Task: estimate the r²SCAN result for Ge–P–Te–S glass (32 at.% Ge, 12 at.% P, 18 at.% Te and 38 at.% S) (remark: a learned potential made the glass).
Answer: static dielectric constant ε_0 13.3

Task: estimate the r²SCAN result for SiKPOx glass (Si:K:P = 57:30:13) (remark: a learned potential made the glass).
Answer: static dielectric constant ε_0 5.23

Q: What does r²SCAN give for Si-Al-Y-O-N glass (cation ratio Si:Al:Y = 56:29:15, N/(N+O) = 0.18) (remark: a learned potential made the glass)?
A: The static dielectric constant ε_0 is 7.89.

Task: estimate the r2SCAN+rVV10 result for hafnium titanium oxide glass (Hf0.57Ti0.43O2) (remark: a learned potential made the glass).
Answer: mass density ρ_m 7.205 g/cm3, E 130 GPa, average cation CN 6.08, avg. bond length 2.042 Å and per-atom formation energy -3.54 eV per atom

Q: What does r²SCAN give for Si-Al-Ca-O-N glass (cation ratio Si:Al:Ca = 66:24:10, N/(N+O) = 0.35) (remark: a learned potential made the glass)?
A: The static dielectric constant ε_0 is 7.23.

Q: What does r2SCAN with HSE06's shift give for amorphous Zr72Ti28 oxide (remark: a learned potential made the glass)?
A: The theoretical Tauc gap is 4.35 eV and the real part of the refractive index at 633 nm is 2.259.

Q: What does r2SCAN+rVV10 give for (Hf0.87Zr0.13)O2 glass (remark: a learned potential made the glass)?
A: The mass density ρ_m is 8.921 g/cm3, the E is 149 GPa, the average cation CN is 6.47, the avg. bond length is 2.113 Å and the per-atom formation energy is -3.71 eV per atom.

Q: What does r2SCAN with HSE06's shift give for amorphous Zr50Ti35La15 oxide (remark: a learned potential made the glass)?
A: The theoretical Tauc gap is 4.40 eV and the real part of the refractive index at 633 nm is 2.222.

Q: What does r2SCAN+rVV10 give for SiKAlBOx glass (Si:K:Al:B = 50:28:16:6) (remark: a learned potential made the glass)?
A: The avg. bond length is 2.132 Å and the per-atom formation energy is -2.88 eV per atom.

Q: What does r²SCAN give for HfLuSiOx glass (Hf:Lu:Si = 50:39:11) (remark: a learned potential made the glass)?
A: The static dielectric constant ε_0 is 15.9.

Task: estimate the r²SCAN result for Ge–P–Te–Se glass (15 at.% Ge, 10 at.% P, 35 at.% Te and 40 at.% Se) (remark: a learned potential made the glass).
Answer: static dielectric constant ε_0 14.7

Q: What does r2SCAN with HSE06's shift give for PSe glass (atomic ratio P:Se = 10:90) (remark: a learned potential made the glass)?
A: The real part of the refractive index at 1550 nm is 2.713.

Task: estimate the r2SCAN with HSE06's shift result for amorphous Si72Al28 oxynitride with 51% N (remark: a learned potential made the glass).
Answer: theoretical Tauc gap 5.14 eV and real part of the refractive index at 633 nm 1.824

Task: estimate the r²SCAN result for SiPZrOx glass (Si:P:Zr = 68:19:13) (remark: a learned potential made the glass).
Answer: static dielectric constant ε_0 5.07

Q: What does r²SCAN give for HfNbOx glass (Hf:Nb = 71:29) (remark: a learned potential made the glass)?
A: The static dielectric constant ε_0 is 22.7.

Task: estimate the r²SCAN result for TaAlLaOx glass (Ta:Al:La = 44:36:20) (remark: a learned potential made the glass).
Answer: ΔE_form -3.194 eV per atom